DFT results

r2SCAN predicts that MnFeCo$_{6}$ (Amm2) has a theoretical band gap of 0.00 eV. r2SCAN predicts that nickel metasilicate (NiSiO$_{3}$) (R-3) has a theoretical band gap of 2.81 eV. r²SCAN+U gives Ni5Cr2O8 (Immm) a theoretical band gap of 1.92 eV. r²SCANh predicts that Sr$_{12}$PbBi$_{5}$PtSc$_{5}$O$_{36}$ (P1) has a theoretical band gap of 2.30 eV.